Computed values

PBEsol run on 15R-ZnS in R3m, +1.2% uniaxial strain along [11-20] finished: lowest optical phonon frequency at Γ (imaginary shown as negative) = 47.84 cm^-1, mean high-frequency relative permittivity = 6.039, long-wavelength index of refraction (isotropic average) = 2.457; vs expt.: unstrained ZnS (cubic, F-43m): electronic permittivity 5.13; unstrained ZnS (sphalerite, F-43m): refractive index 2.37 (at 589 nm, mineral)
PBEsol run on rhombohedral CdSnAsSb in R3m finished: lowest optical phonon frequency at Γ (imaginary shown as negative) = 35.17 cm^-1